scalar-relativistic r²SCAN run on pair of neutral Na and Cr atoms in vacuum, lowest electronic state found finished: highest occupied orbital energy (0.15 Å apart) = -5.74 eV, highest occupied orbital energy (0.2 Å apart) = -5.35 eV, highest occupied orbital energy (0.25 Å apart) = -4.79 eV, highest occupied orbital energy (0.3 Å apart) = -4.47 eV, highest occupied orbital energy (0.35 Å apart) = -4.40 eV, highest occupied orbital energy (0.4 Å apart) = -3.86 eV
r²SCAN run on monoclinic HfO2 (P21/c), interstitial Ag, net spin 1 μB at charge +2 and 0 μB at charge +1 (remark: such energies were too low in their lab check) finished: vertical emission energy if radiative (electron capture at charge +2) = 2.30 eV